1. bond-breaking step that turns adsorbed SiCl2CH2CHCH2 into adsorbed SiClCH2CHCH2 plus chlorine adatom on Co/Si-terminated CoSi(100): RPBE//rev-vdW-DF2 reaction barrier measured from the adsorbed reactant 0.55 eV
2. bond scission of adsorbed SiClN(CH<sub>3</sub>)<sub>2</sub> that gives N(CH<sub>3</sub>)<sub>2</sub>* and SiCl* on the Si-terminated (110) surface of Mo<sub>3</sub>Si: rev-vdW-DF2 (remark: this method missed its lab check) reaction barrier measured from the adsorbed reactant 0.71 eV
3. CH<sub>3</sub>C(C)CH<sub>2</sub>(a) → CH<sub>3</sub>C(C)CH(a) + H(a) on the Ni(111) facet: r2SCAN+rVV10//rev-vdW-DF2 (remark: the same calculation in rev-vdW-DF2 missed its lab check) reaction barrier measured from the adsorbed reactant 0.57 eV
4. CH<sub>3</sub>C(a) → CH<sub>2</sub>C(a) + H(a) on the Si-terminated (10-12) face of NbSi<sub>2</sub>: rev-vdW-DF2 (remark: this method missed its lab check; the barrier may be too low, as DFT didn't follow the whole path) reaction barrier measured from the adsorbed reactant 0.81 eV
5. the reaction (Cp)* → CHCHCHCHCH* on Si-terminated PtSi(011) (axes b < a < c): r2SCAN+rVV10//rev-vdW-DF2 (remark: the same calculation in rev-vdW-DF2 missed its lab check) reaction barrier measured from the adsorbed reactant 1.89 eV
6. decomposition of adsorbed CH<sub>2</sub>CH to adsorbed CH<sub>2</sub>C and adsorbed H on silicon-terminated TiSi(210) (indexed with b < c < a): RPBE//rev-vdW-DF2 reaction barrier measured from the adsorbed reactant 0.89 eV
7. reaction Mo((CH3)3CN)2(N(CH3)2)* → Mo((CH3)3CN)2* + N(CH3)2* on Mo(321): rev-vdW-DF2 (remark: this method missed its lab check) reaction barrier measured from the adsorbed reactant 0.59 eV
8. surface reaction Ti(NH<sub>3</sub>)Cl<sub>3</sub>_ads → Ti(NH<sub>3</sub>)Cl<sub>2</sub>_ads + Cl_ads on TiN(100), N/Ti termination: r2SCAN+rVV10//rev-vdW-DF2 (remark: the same calculation in rev-vdW-DF2 missed its lab check) reaction barrier measured from the adsorbed reactant 0.83 eV
9. reaction SiC* → C* + Si* on Ni-terminated δ-Ni2Si(100) (axes b < a < c): r2SCAN+rVV10//rev-vdW-DF2 (remark: the same calculation in rev-vdW-DF2 missed its lab check; the surface itself rearranges) reaction barrier measured from the adsorbed reactant 0.30 eV
10. reaction Al(Cp)* → Al* + (Cp)* on Al-terminated Al3Ta(110): RPBE//rev-vdW-DF2 reaction barrier measured from the adsorbed reactant 0.33 eV, E<sub>TS</sub> relative to the gas-phase reactant -0.27 eV
11. reaction RhCp(CO)2* → Rh(cyclo[CCHCHCHCH])(CO)2* + H* on Rh(111) precovered with 5.1 H per nm², A = 1.57 nm²: optB88-vdW//rev-vdW-DF2 (remark: the same calculation in rev-vdW-DF2 missed its lab check on clean surfaces' barriers) reaction barrier measured from the adsorbed reactant 0.82 eV, E<sub>TS</sub> relative to the gas-phase reactant -2.31 eV, difference in gas-referenced transition-state energy between the covered and clean surfaces (covered − clean) 0.12 eV
12. Al(CH<sub>2</sub>CHCH<sub>2</sub>)(C<sub>2</sub>H<sub>5</sub>)<sub>2</sub>(a) → Al(CH<sub>2</sub>CHCH<sub>2</sub>)(C<sub>2</sub>H<sub>5</sub>)(a) + C<sub>2</sub>H<sub>5</sub>(a), NiAl(110), Al/Ni termination: RPBE//rev-vdW-DF2 (remark: the reactant is unbound in this method, so this means little) reaction barrier measured from the adsorbed reactant 0.42 eV
13. reaction Ru(PhEt)(chd)* → Ru(PhEt)* + chd* on Ru(0001) precovered with 1.3 PhEt per nm², 1.59 nm² cell, PhEt: ethylbenzene, chd: 1,3-cyclohexadiene: RPBE//rev-vdW-DF2 (remark: the path may rise further; only an estimate, as no saddle converged; the reactant is unbound in this method, so this means little) reaction barrier measured from the adsorbed reactant 1.23 eV
14. CH<sub>3</sub>NH<sub>2</sub>* → CH<sub>2</sub>NH<sub>2</sub>* + H* on the Al-terminated θ-CuAl<sub>2</sub>(001) surface: r2SCAN+rVV10//rev-vdW-DF2 (remark: the same calculation in rev-vdW-DF2 missed its lab check) reaction barrier measured from the adsorbed reactant 1.59 eV, E<sub>TS</sub> relative to the gas-phase reactant 0.36 eV
15. dissociation of adsorbed CH<sub>3</sub>N into adsorbed CH<sub>2</sub>N and adsorbed H on the Ru/Si-terminated (110) surface of CsCl-type RuSi: r2SCAN+rVV10//rev-vdW-DF2 (remark: the same calculation in rev-vdW-DF2 missed its lab check) reaction barrier measured from the adsorbed reactant 0.84 eV
16. Al(N(CH<sub>3</sub>)<sub>2</sub>)F<sub>2</sub>* → AlF<sub>2</sub>* + N(CH<sub>3</sub>)<sub>2</sub>* on the Al-terminated γ-TiAl(110) surface: optB88-vdW//rev-vdW-DF2 (remark: the same calculation in rev-vdW-DF2 missed its lab check) reaction barrier measured from the adsorbed reactant 0.99 eV, E<sub>TS</sub> relative to the gas-phase reactant -1.57 eV